First-principles data

Within r2SCAN+rVV10, Ba3N2 (R-3c) is found to have a formation energy of -0.57 eV per atom. As measured, Ba3N2 (phase not stated) has a formation enthalpy of -90.7 kcal/mol (298 K).

Within r2SCAN+rVV10, KMgP (P4/nmm) is found to have a formation energy of -0.82 eV per atom.